Calculated properties

According to HSE06 on r2SCAN geometries, an O atom (bonded to 1 In, 1 Ga and 1 Zn at 1.84 to 2.33 Å) in amorphous In-Ga-Zn oxide (In:Ga:Zn = 5:1:3) (defect-free, quenched sample 5) (remark: such values missed their lab check; a learned potential made the glass) has a C_Q (e²qQ/h) of ¹⁷O of 4.09 MHz.
According to LAK on r2SCAN geometries, an O atom (bonded to 1 In and 2 Zn; 3.26 Å from the defect) at interstitial H (charge +1; as a hydroxyl; nearest metals Zn at 2.4 Å, In at 2.6 Å, Zn at 2.8 Å, In at 2.9 Å and In at 2.9 Å) in amorphous In-Zn oxide (In:Zn = 2:1) (remark: such values missed their lab check; a learned potential made the glass) has a C_Q (e²qQ/h) of ¹⁷O of -1.80 MHz.
According to LAK on r2SCAN geometries, an O atom (neighbours Zn at 1.90 Å (which has 3 O), Zn at 1.97 Å (4 O), Zn at 2.04 Å (5 O), In at 2.48 Å (5 O); 2.96 Å from the defect) at interstitial H (charge -1; as H on metal; nearest metals Zn at 1.7 Å, In at 1.9 Å, Zn at 2.2 Å, Zn at 3.3 Å and Zn at 3.3 Å) in non-crystalline In–Ga–Zn oxide with [In]:[Ga]:[Zn] = 5:1:6 (remark: such values missed their lab check; a learned potential made the glass; usually not the lowest form at this charge) has a C_Q (e²qQ/h) of ¹⁷O of -1.71 MHz and an asymmetry ηQ of the quadrupole coupling tensor of 0.53.
According to r²SCAN, an O atom (bonded to 3 Ga and 1 Zn; to 2 Ga and 1 Zn without the defect; 3.06 Å from the defect) at an O vacancy with one H 3.0 Å away (charge -1; as H on metal; the missing O was bonded to 2 Ga and 2 Zn; the metals nearest to the vacant site are Ga at 1.1 Å, Ga at 1.7 Å, Zn at 2.5 Å, Ga at 3.2 Å and Zn at 3.4 Å) in amorphous gallium zinc oxide with an atomic Ga:Zn ratio of 2:1 (remark: such values missed their lab check; a learned potential made the glass; metals trap two of the electrons; includes a lasting rearrangement of the glass) has a C_Q (e²qQ/h) of ¹⁷O of -2.50 MHz and an asymmetry ηQ of the quadrupole coupling tensor of 0.64.
According to r²SCAN, an O atom (bonded to 2 In and 1 Ga; 3.49 Å from the defect) at an O vacancy holding one H (charge -1; as H on metal; the missing O was bonded to 2 In and 1 Ga; nearest metals Ga at 1.9 Å, In at 2.2 Å, In at 2.3 Å, In at 3.0 Å and In at 3.6 Å) in amorphous indium gallium oxide with an atomic In:Ga ratio of 2:1 (remark: such values missed their lab check; a learned potential made the glass; it may ionize in a larger cell; metals trap two of the electrons, and in HSE06 such forms are almost never as stable as charge +1; includes a lasting rearrangement of the glass) has a C_Q (e²qQ/h) of ¹⁷O of 4.71 MHz and an asymmetry ηQ of the quadrupole coupling tensor of 0.63.
At the r²SCAN level, an O atom (bonded to 1 In and 2 Ga; 3.22 Å from the defect) at an O vacancy with one H 2.1 Å away (charge -1; as H on metal; the missing O was bonded to 1 In and 2 Ga; the metals nearest to the vacant site are Ga at 1.6 Å, Ga at 1.6 Å, In at 2.3 Å, Ga at 3.5 Å and Ga at 3.8 Å) in non-crystalline In–Ga–Zn oxide with [In]:[Ga]:[Zn] = 2:3:1 (remark: such values missed their lab check; a learned potential made the glass; metals trap two of the electrons, and in HSE06 such forms are almost never as stable as charge +1) shows a C_Q (e²qQ/h) of ¹⁷O of 6.18 MHz and an asymmetry ηQ of the quadrupole coupling tensor of 0.57.
According to HSE06 on r2SCAN geometries, an O atom (bonded to 2 In and 1 Zn; 3.62 Å from the defect) at interstitial H (charge -1; as H on metal; nearest metals In at 1.8 Å, In at 2.2 Å, Ga at 3.0 Å, Zn at 3.6 Å and In at 3.7 Å) in non-crystalline In–Ga–Zn oxide with [In]:[Ga]:[Zn] = 3:2:1 (remark: such values missed their lab check; a learned potential made the glass; usually not the lowest form at this charge; includes a lasting rearrangement of the glass) has a C_Q (e²qQ/h) of ¹⁷O of 4.13 MHz.
At the HSE06 on r2SCAN geometries level, an O atom (bonded to 1 In and 2 Ga; 2.53 Å from the defect) at an O vacancy (charge +2; the missing O was bonded to 1 In and 2 Ga; nearest metals Ga at 2.0 Å, Ga at 2.3 Å, In at 2.5 Å, Ga at 2.9 Å and Ga at 3.1 Å) in amorphous indium gallium oxide with an atomic In:Ga ratio of 1:2 (remark: such values missed their lab check; a learned potential made the glass) shows a C_Q (e²qQ/h) of ¹⁷O of 4.60 MHz.
At the r²SCAN level, an O atom (bonded to 2 Ga and 1 Zn; to 3 Ga without the defect; 1.68 Å from the defect) at an O vacancy holding one H (charge -1; as H on metal; the missing O was bonded to 2 Ga; nearest metals Ga at 1.9 Å, Ga at 2.3 Å, Zn at 2.6 Å, Ga at 2.9 Å and Zn at 3.0 Å) in non-crystalline In–Ga–Zn oxide with [In]:[Ga]:[Zn] = 1:4:1 (remark: such values missed their lab check; a learned potential made the glass; metals trap two of the electrons, and in HSE06 such forms are almost never as stable as charge +1) shows a C_Q (e²qQ/h) of ¹⁷O of 4.84 MHz and an asymmetry ηQ of the quadrupole coupling tensor of 0.16.
At the HSE06 on r2SCAN geometries level, an O atom (bonded to 4 In; 2.74 Å from the defect) at interstitial H (charge -1; as H on metal; nearest metals In at 1.8 Å, In at 2.0 Å, In at 3.1 Å, In at 3.2 Å and In at 3.2 Å) in In2O3 in the amorphous state (remark: such values missed their lab check; a learned potential made the glass; usually not the lowest form at this charge) shows a C_Q (e²qQ/h) of ¹⁷O of 3.03 MHz.
According to HSE06 on r2SCAN geometries, an O atom (bonded to 1 In and 3 Zn at 1.96 to 2.24 Å) in amorphous In-Zn oxide (In:Zn = 1:5) (defect-free, quenched sample 6) (remark: such values missed their lab check; a learned potential made the glass) has a C_Q (e²qQ/h) of ¹⁷O of 3.64 MHz.
At the HSE06 on r2SCAN geometries level, an O atom (bonded to 3 Ga at 1.82 to 1.98 Å) in amorphous Ga2O3 (defect-free, quenched sample 8) (remark: such values missed their lab check; a learned potential made the glass) shows a C_Q (e²qQ/h) of ¹⁷O of 5.92 MHz.